DFT results

tetragonal Cu₆Ca₂As₅ (I4/mmm, no. 139) was studied in r2SCAN, from the optical spectrum, where its intraband plasma energy ħω_p equals 3.30 eV.
KMo6S8 (R-3) (wavelength: 633, thickness: 10) was studied in r²SCAN, where its CIELAB b* equals 2, its metric chroma (C*) equals 3, its solar absorptance of a flat surface equals 65 %, its luminous transmittance in daylight (10 nm film) equals 34 %, its spectral bandwidth of optical hyperbolicity equals 0.00 eV and its polarization-dependent reflectance difference (633 nm) equals 1 points.
Within r2SCAN+rVV10, brannerite-type V₂MgO₆ is found to have a calculated density of 3.76 g/cm^3, an E_compound − E_competing phases of -11 meV/atom and an atomization energy per atom of 5.90 eV/atom.
Within r2SCAN+rVV10, Lu7Zr3Sb7 (P4/nmm) is found to have a calculated density of 8.88 g/cm^3, an E_compound − E_competing phases of 5 meV/atom, an atomization energy per atom of 5.13 eV/atom and a density of states at the Fermi level of 0.44 per eV per atom.